Computed values

polar orthorhombic (Pca21) HfO2 with Al on 12.5% of the cation sites and Mo on 6.25% of the cation sites (stress-free, one quasi-random Hf26Al4Mo2O64 cell) was studied in HSE06 on r2SCAN+rVV10 geometries (remark: not checked against measurements), where its calculated bandgap energy (counting any defect levels) equals 3.04 eV.
the gas-phase ligand-exchange reaction RuCl4 + AlI3 → RuCl3I + AlClI2 was studied in CCSD(T)//ωB97X-D3(BJ) (remark: not checked against measurements; a ground state's spin is unsure; its basis overbinds saddles with such heavy atoms, so the barrier is probably too low), where its singlet TS enthalpy at 298 K with respect to the isolated reactants (step 2 of 2) equals -94.2 kJ/mol.
a substrate-free (10-10) slab of 4 cation planes cut from hexagonal La2O3 (space group P-3m1) (indexed on a 3.9 × 3.9 × 6.1 Å cell, 2×1 cell, with 5 H2O taken up on each face per 48 Å² cell) was studied in one-shot HSE06 on r2SCAN+rVV10 orbitals and geometries (remark: not checked against measurements; sensitive to the arrangement of H; the k-mesh can miss a band edge), where its mean ionization potential (IP) of the top and bottom surfaces equals 6.21 eV, its electron affinity E_vac − EC (avg. of both sides) equals 1.12 eV and its calculated bandgap energy (counting any surface states) equals 5.09 eV.
AlH(CH3)2 adsorbed on Al-terminated RuAl(100) precovered with 2.5 (EtCp) per nm² (1.61 nm² cell) was studied in rev-vdW-DF2 (remark: this method missed its lab check on clean surfaces; the layer rearranges into a higher form than its reference, and a lower one may exist; the search may have missed a lower arrangement of the layer; the clean surface's cell may differ in width), where its ΔE_ads relative to the clean surface (positive = weaker adsorption) equals 0.77 eV.